Calculations on hexagonal La2O3 (P-3m1) (+0.8% biaxial strain in the (0001) plane) with GGA-PBEsol yield an E(ε) − E(0) of 1.379 meV atom⁻¹ and a mean in-plane stress σ_∥ (positive = tensile) of 1.818 GPa. With PET-OMat-S (machine-learned potential), we obtain for the tantalum niobium vanadium nitride Ta₃Nb₂VN₆ (Pm) (under biaxial strain of -3% in the (100) plane, other dimensions fixed) an E(ε) − E(0) of 51.32 meV atom⁻¹ and a mean in-plane stress σ_∥ (positive = tensile) of -27.86 GPa. Calculations on Zr2Br5Cl3 (P1) (-2.4% biaxial strain in the (010) plane) with PET-OMat-S+D3(BJ) (machine-learned potential) yield an E(ε) − E(0) of 4.016 meV atom⁻¹ and a mean in-plane stress σ_∥ (positive = tensile) of -0.931 GPa. Calculations on Ba2SnTiO6 (P4/mmm) (+4.5% biaxial strain in the (001) plane, other dimensions held) with GGA-PBE yield an E(ε) − E(0) of 52.20 meV atom⁻¹ and a mean in-plane stress σ_∥ (positive = tensile) of 12.12 GPa. With PET-OMat-S (machine-learned potential), we obtain for ordered Mg₀.₄Zn₀.₆O (R3m) ((0001) biaxial strain, ε = -1.6%) an E(ε) − E(0) of 4.802 meV atom⁻¹ and a mean in-plane stress σ_∥ (positive = tensile) of -3.954 GPa. With GFN1-xTB (tight binding), we obtain for anatase titanium dioxide ((001) biaxial strain, ε = -1.5%) an E(ε) − E(0) of 3.155 meV atom⁻¹ and a mean in-plane stress σ_∥ (positive = tensile) of -3.283 GPa. With PET-MAD-S 1.6+D3(BJ) (machine-learned potential), we obtain for a 2D sheet of In₂PBr (isotropic in-plane strain of -1.2%) an E(ε) − E(0) of 2.500 meV atom⁻¹ and an average in-plane stress (tensile positive) of -1.276 N/m. Calculations on silica (P3₁21) ((0001) biaxial strain, ε = +1.2%) with PBE+D3 yield an E(ε) − E(0) of 1.073 meV atom⁻¹ and a mean in-plane stress σ_∥ (positive = tensile) of 1.110 GPa. Calculations on the zinc indium aluminum oxide Zn₃InAlO₆ (R3m) ((0001) biaxial strain, ε = -2%) with PET-OMAD-S (machine-learned potential) yield an E(ε) − E(0) of 7.888 meV atom⁻¹ and a mean in-plane stress σ_∥ (positive = tensile) of -5.655 GPa. Calculations on ordered Ge₀.₂₅Si₀.₇₅O₂ (C2/m) ((001) biaxial strain, ε = +1.6%) with PET-OMat-S (machine-learned potential) yield an E(ε) − E(0) of 6.783 meV atom⁻¹ and a mean in-plane stress σ_∥ (positive = tensile) of 7.992 GPa. With GGA-PBE, we obtain for SnSi₅C₆ (P3m1) (under biaxial strain of +2.25% in the (0001) plane, other dimensions fixed) (remark: doubtful) an E(ε) − E(0) of 17.34 meV atom⁻¹. Calculations on MnFePd₃Ni₃ intermetallic (P4̄m2) ((001) biaxial strain, ε = -2%) with PET-OMat-S (machine-learned potential) yield an E(ε) − E(0) of 7.506 meV atom⁻¹ and a mean in-plane stress σ_∥ (positive = tensile) of -4.841 GPa. Calculations on La2MnSnO6 (C2/m) (-1% uniaxial strain along [100]) with PET-OMat-S (machine-learned potential) yield an E(ε) − E(0) of 0.594 meV atom⁻¹ and a uniaxial stress σ (positive in tension) of -1.368 GPa. Calculations on Al₂Ga₄P₅Sb (Cm) ((010) biaxial strain, ε = -0.8%) with MACE-MPA-0 (machine-learned potential) yield an E(ε) − E(0) of 1.369 meV atom⁻¹ and a mean in-plane stress σ_∥ (positive = tensile) of -1.239 GPa. With EAM (force field), we obtain for ordered W₀.₈Mo₀.₂ (C2/m) ((100) biaxial strain, ε = +2.4%) an E(ε) − E(0) of 29.38 meV atom⁻¹ and a mean in-plane stress σ_∥ (positive = tensile) of 11.98 GPa. With PET-MAD-S 1.6 (machine-learned potential), we obtain for the barium strontium zirconium oxide Ba₄SrZr₅O₁₅ (Cmmm) ((001) biaxial strain, ε = +0.75%) an E(ε) − E(0) of 1.744 meV atom⁻¹ and a mean in-plane stress σ_∥ (positive = tensile) of 2.518 GPa. With r²SCAN, we obtain for ordered Ge₀.₅Si₀.₅O₂ (Cmmm) (uniaxial strain ∥ [100]: -2.4%) an E(ε) − E(0) of 8.545 meV atom⁻¹ and a uniaxial stress σ (positive in tension) of -13.72 GPa. With SevenNet-l3i5+D3(BJ) (machine-learned potential), we obtain for ordered W₀.₅Mo₀.₅Se₂ (P2₁/m) (uniaxial strain ∥ [100]: -1.2%) an E(ε) − E(0) of 0.731 meV atom⁻¹ and a uniaxial stress σ (positive in tension) of -0.937 GPa. With PBE+D3(BJ), we obtain for the tungsten rhenium sulfide WReS₄ (Cm) ((100) biaxial strain, ε = +3%) an E(ε) − E(0) of 17.21 meV atom⁻¹ and a mean in-plane stress σ_∥ (positive = tensile) of 4.862 GPa. Calculations on Ti3HfCN3 (R3m) (+4.5% biaxial strain in the (0001) plane) with PET-OMAD-S (machine-learned potential) yield an E(ε) − E(0) of 54.14 meV atom⁻¹ and a mean in-plane stress σ_∥ (positive = tensile) of 18.45 GPa. With PET-OMat-S (machine-learned potential), we obtain for NiAs-type molybdenum mononitride (under biaxial strain of -2.4% in the (101̄0) plane, other dimensions fixed) an E(ε) − E(0) of 33.28 meV atom⁻¹ and a mean in-plane stress σ_∥ (positive = tensile) of -23.39 GPa. With GGA-PBEsol, we obtain for beta-antimony tetroxide (C2/c) (uniaxial strain ∥ [100]: -3%) an E(ε) − E(0) of 8.537 meV atom⁻¹ and a uniaxial stress σ (positive in tension) of -7.201 GPa. With MACE-MPA-0 (machine-learned potential), we obtain for tetragonal hafnium oxide ((001) biaxial strain, ε = -2.4%) an E(ε) − E(0) of 24.57 meV atom⁻¹ and a mean in-plane stress σ_∥ (positive = tensile) of -15.12 GPa. With PET-OMat-S (machine-learned potential), we obtain for a 2D sheet of platinum diselenide (isotropic in-plane strain of +1.5%) an E(ε) − E(0) of 4.566 meV atom⁻¹ and an average in-plane stress (tensile positive) of 1.153 N/m.